r2SCAN+rVV10 run on InMe3 adsorbed on chlorinated monoclinic HfO2(-111), with 2.3 terminal Cl and 6.9 bridging Cl per nm², intact molecule, surface coverage 0.76 nm^-2 (remark: not checked against measurements; at best metastable, as a reacted form is lower in r2SCAN+rVV10) finished: adsorption energy (negative if bound) = -0.58 eV
DFT (r2SCAN) run on Lu-substituted ZnO (P63mc, Zn-site dopant fraction 6.25%, dopant concentration 2.6×10²¹ cm⁻³), without spin-orbit coupling, periodic arrangement of neutral dopant atoms, undoped bulk r2SCAN cell dimensions (remark: not checked against measurements) finished: Fermi level position above the CBM = 1.740 eV